Computed values

Task: estimate the DFT (LDA) result for TaZrCo₄Si₄ (Cmmm, no. 65) (remark: doubtful: it includes the strain energy of another functional's geometry).
Answer: mixing energy relative to Co₂ZrSi₂ and Co₂TaSi₂ in the I4/mmm structure 0.247 meV atom⁻¹